Computed values

Compound  Symmetry  Method  Calculated minimum direct band gap [eV]  Calculated Eg^SOC [eV]  Calculated density [g/cm^3]  Energy above the lowest-energy combination of other phases [meV per atom]
LiGaSiSe4  I-4  HSEsol  3.79  3.67  4.14  5